First-principles data

magnesium dioxide (MgO₂) (space group Pnnm); r2SCAN+rVV10; mean atomic volume 9.5 Å³ per atom
AlGa₃Te₄ (space group P3m1); r2SCAN+rVV10; mean atomic volume 30.7 Å³ per atom